DFT results

We ran PBEsol on iron trigallide [P42/mnm] (biaxially strained by +2.4% in the (001) plane, cell otherwise fixed) and found that its calculated band gap Eg is 0.39 eV.
When AuAlS2 [P4/mmm] is calculated with r2SCAN+rVV10, the calculated band gap Eg is 0.00 eV.